Calculated properties

| Compound | Space group | System | Method | Remark | Result |
|---|---|---|---|---|---|
| Ge1 Sc2 Te4 | No. 67 | - | PBE0 | doubtful: it includes the strain energy of another functional's geometry | energy relative to the I-4m2 order 12.09 meV/atom |
| Ge7 Ni7 Pt1 Si1 | No. 8 | -0.8% biaxial strain in the (001) plane | r2SCAN meta-GGA | - | volume 13.4 Å³ per atom |
| S4 W1 Zr1 | No. 17 | - | DFT (PBEsol) | doubtful: it includes the strain energy of another functional's geometry | energy relative to the I-4 order -25.83 meV/atom |
| WMoS2Se2 | P3m1 | +0.5% biaxial strain in the (0001) plane | GLLB-SC | - | electron effective mass 0.54 electron masses |